| Crystal | Space group | Theory | Remark | Result |
|---|---|---|---|---|
| MnTiSe4 | P2/m | r²SCAN+rVV10 | the magnetic order is undecided | largest local moment 3.25 Bohr magnetons; magnetization 0.27 T; absolute value of the spin polarization at E_F 76 %; ferromagnetic stabilization energy relative to the lowest competing magnetic order 2 meV per magnetic atom |
| NaCuMnS₂ | #11 | r²SCAN | - | largest local moment 3.96 Bohr magnetons; magnetization 0.00 T; ferromagnetic stabilization energy relative to the lowest competing magnetic order -225 meV per magnetic atom |